Q: What does r2SCAN+U and HSE06 give for CuCrV4O12 (C2)?
A: The low-frequency dielectric constant is 9.9.

Task: estimate the PBEsol+U result for NaY2OsO6 (P21/c).
Answer: low-frequency dielectric constant 20.5

Task: estimate the DFT (r2SCAN) result for Ba2AgO2F (R-3m).
Answer: low-frequency dielectric constant 10.7

Q: What does DFT (r2SCAN) give for defect-spinel Al2S3?
A: The low-frequency dielectric constant is 10.5.

Task: estimate the DFT (r2SCAN) result for TiSi2O6 (C2/c).
Answer: low-frequency dielectric constant 8.8

Q: What does r2SCAN+U and PBEsol+U give for RhV3S6 (P-1)?
A: The low-frequency dielectric constant is 28.9.

Q: What does r2SCAN and r2SCAN+rVV10 give for KGaI4 (P21/c)?
A: The low-frequency dielectric constant is 5.7.

Q: What does r2SCAN+U and HSE06 give for AgNiScF6 (P-31c)?
A: The low-frequency dielectric constant is 6.5.